Calculated properties

RPBE on rescaled r²SCAN geometries predicts that interstitial He in TaN (P-62m) (another low site, He next to 1 Ta and 3 N, 1.57 Å from the nearest ideal Ta site) (remark: not checked against measurements) has a relative energy E_rel with respect to the site most favoured by r2SCAN (He with 4 Ta and 6 N neighbours, no zero-point correction) of -0.01 eV.
r²SCAN gives He_i in Al3 Ru2 (I4/mmm) (another low-energy site, He with 1 Al and 1 Ru neighbors, 1.14 Å from the nearest ideal Al lattice position) (remark: not checked against measurements) an energy relative to the most stable r2SCAN site (He with 2 Ru neighbors) excluding zero-point energy of 0.18 eV.
r²SCAN+rVV10 on rescaled r²SCAN geometries gives C_i in Al1 N2 Ti1 (I41/amd) (non-ground-state site, C occupying an N site and displacing that N, CN 3 Al / 3 Ti, host N off lattice sites, d = 0.04 Å to nearest ideal N site) (remark: not checked against measurements) an energy relative to r2SCAN's most stable site (C next to 1 N, host N displaced off the lattice sites), without zero-point energy of 0.09 eV.
r²SCAN gives S_i in platinum (Pt) (Fm-3m) (alternative low-energy site, S coordinated by 6 Pt, 1.97 Å from the nearest ideal Pt position) (remark: not checked against measurements; run without spin, though r2SCAN would give the crystal moments; the small cell strains the interstitial, raising its energy) an energy relative to the most stable r2SCAN site (S with 4 Pt neighbors) excluding zero-point energy of 0.13 eV.